r²SCAN run on tetragonal Ti2FeIr2AgAl2 (space group P-4m2, tetragonal) finished: Ti 3d partial density of states at the Fermi level per eV per Ti atom = 0.54, Fe 3d partial density of states at the Fermi level per eV per Fe atom = 0.69, Ir 5d partial density of states at the Fermi level per eV per Ir atom = 0.35, Ag 4d partial density of states at the Fermi level per eV per Ag atom = 0.12, Al 3p partial density of states at the Fermi level per eV per Al atom = 0.29